compound  space group  system  theory  result
tetragonal MgZn3Se4  I-42m, no. 121  carriers: holes  full matrix elements in PBEsol, on HSE06's bands  hole mobility calculated with full matrix elements 57 cm²/Vs
tetragonal TiVTc4(203) slab  P4/mmm, no. 123  -  DFT-PBEsol  E_surf 3.24 J m-2